crystal	space group	system	method	remark	result	lab value
lonsdaleite Si	-	-	r2SCAN	-	lowest zone-center optical phonon frequency (negative if imaginary) 109.7 cm^-1; mean phonon thermal conductivity κph at a temperature of 300 K 128.2 W/m-K; κL perpendicular to c at room temperature 132.8 W/m-K; κL along the c axis at room temperature 118.8 W/m-K; direction-averaged lattice contribution to the thermal conductivity at room temperature with every element isotopically pure 136.2 W/m-K	Si (Fd-3m): thermal conductivity 150 W/(m K) (bulk); Si (diamond cubic, Fd-3m): thermal conductivity 150 W/(m K) (300 K); Si (diamond, Fd-3m): thermal conductivity 150 W/(m K)
In₂CaSe₄	I422	-	LDA	without LO-TO splitting	highest optical phonon frequency at Γ 249 cm^-1	-
ordered W₀.₅Mo₀.₅Pt	P4/mmm	-	PBEsol	-	density 18.52 g/cm3; average distance from each atom to its closest neighbor 2.708 Å; a 2.708 Å; c-axis length 8.190 Å; ⟨dNN⟩ (Pt site, 12-fold coordination) 2.772 Å	-
ordered Sc₀.₅Ga₀.₅N	Cm	-	PET-MAD-S 1.6 (machine-learned potential)	without LO-TO splitting	highest optical phonon frequency at Γ 705 cm^-1	-
C₂NbMo₃	P-3m1	-	PET-MAD-S 1.6 (machine-learned potential)	-	bulk elastic modulus 248 GPa	-
CuPd₂Cd	Fm-3m	-	LDA	-	atomic volume 14.3 Å^3/atom	-
VZn2Al	P4/mmm	-	RPA@r²SCAN	-	ΔHf -0.17 eV/atom	-
KCsPH	P3m1	-	MACE-MPA-0 (machine-learned potential)	-	Voigt–Reuss–Hill shear modulus 2.54 GPa; Young's modulus E in the Hill approximation 7.07 GPa; C11 21.65 GPa; C12 13.41 GPa; C13 6.27 GPa; C33 11.18 GPa	-
MoCs₂OBr₅	I4mm	-	PBEsol	-	largest local spin magnetic moment μ_spin 0.435 Bohr magnetons	-
Ta5Ru	P4/mmm	-	PBEsol	-	ΔHf -0.18 eV/atom	-
Cs2MgH4	I4/mmm	-	HSE06	-	theoretical band gap 3.96 eV	-
Mg₅CdS₅Se	P3m1	-	r2SCAN	-	average electron effective mass 0.30 m_0	-
Ge₇C	Amm2	-1.6% biaxial strain parallel to (001)	PET-MAD-S 1.6 (machine-learned potential)	-	lowest zone-center optical phonon frequency (negative if imaginary) 62.52 cm^-1	-
Mg₃Te₂Cl₂	I2₁3	-	PBEsol+D3	-	lowest zone-center optical phonon frequency (negative if imaginary) 54.21 cm^-1	-
WIn₆O₁₂	R-3	-3.6% strain along the [0001] axis, no transverse cell relaxation	r2SCAN	-	theoretical band gap 2.99 eV	-
Ga3AlPN3	Pm	+1.6% uniaxial strain along [100], other dimensions held	r2SCAN	-	average distance from each atom to its closest neighbor 2.003 Å; shortest P–X distance (X in the first shell) 2.217 Å; longest P bond length in the first coordination shell 2.293 Å	-
ordered Zn₀.₅Hg₀.₅Te	P3m1	-1.5% biaxial strain parallel to (11-20)	r2SCAN	-	ΔE vs. the undeformed cell 3.389 meV/atom; mean in-plane stress σ∥ (positive = tensile) -1.117 GPa	-
AlCoRuMn	F-43m	-	HSE06	doubtful	atomic volume 13.6 Å^3/atom	-
W₂Nb₂CN₃	Pm	-	HSE06	-	D(E) averaged from about 0.2 eV below to about 0.2 eV above EF 0.191 states/eV per atom	-
CuKCl₂	R-3m	-	r2SCAN	-	a 4.774 Å; c-axis length 21.49 Å; density 2.038 g/cm3; average distance from each atom to its closest neighbor 2.352 Å; average distance from K to its 6 nearest neighbors 3.133 Å	-
HgMg₅O₆	C2/m	-	HSE06	-	ΔHf -2.26 eV/atom	-
MgGeP₂O₈	C2/m	+2% strain along the [001] axis, no transverse cell relaxation	r²SCAN+D3(BJ)	-	lowest zone-center optical phonon frequency (negative if imaginary) 150.4 cm^-1; one-third of the trace of the high-frequency dielectric tensor 2.901; long-wavelength index of refraction (isotropic average) 1.703	-
Lu2ZrRh	P4/mmm	-	HSE06	-	lowest zone-center optical phonon frequency (negative if imaginary) 69.06 cm^-1	-
TiLiTe₂	P-3m1	-	GAM	-	lowest zone-center optical phonon frequency (negative if imaginary) 86.07 cm^-1	-